DFT results

r²SCAN run on Li8TiO6 (lithium titanium oxide) in P6_3cm finished: cell volume per atom = 9.4 Å^3/atom
PBEsol run on Co2Ti2SiGe in P-6m2 finished: cell volume per atom = 13.2 Å^3/atom
PBEsol run on intermetallic AgIn in Fd-3m finished: cell volume per atom = 20.3 Å^3/atom
PBEsol run on NbSi (niobium silicide) in Cmmm finished: cell volume per atom = 15.4 Å^3/atom